DFT results

| formula | space group | system | method | density of states N(E) averaged over approximately EF ± 0.2 eV [states/eV per atom] |
|---|---|---|---|---|
| Ti4AlGeN2 | P-6m2 | (11-20) surface plane, d_slab = 6.0 Å | HISS | 0.324 |